{"compound": "LaYGa2Zn2", "space_group": "P-3m1", "method": "PBEsol", "heat of formation [eV per atom]": -0.59}
{"compound": "MgCrF6", "space_group": "R-3", "method": "PBEsol", "heat of formation [eV per atom]": -2.87}
{"compound": "MgYCo4", "space_group": "F-43m", "method": "r2SCAN", "heat of formation [eV per atom]": -0.09}
{"compound": "AuP", "space_group": "Imma", "method": "RPA@r²SCAN", "remark": "doubtful: it includes the strain energy of another functional's geometry", "heat of formation [eV per atom]": -0.04}
{"compound": "Ba2CaSi6", "space_group": "R-3", "method": "PBEsol", "heat of formation [eV per atom]": -0.41}
{"compound": "AlMo5", "space_group": "Cmmm", "method": "RPA@r²SCAN", "heat of formation [eV per atom]": -0.06}
{"compound": "Ce2CuO4", "space_group": "Cmce", "method": "r2SCAN", "heat of formation [eV per atom]": -2.81}
{"compound": "V4AlMo3", "space_group": "Fmmm", "method": "HSE06", "heat of formation [eV per atom]": -0.15}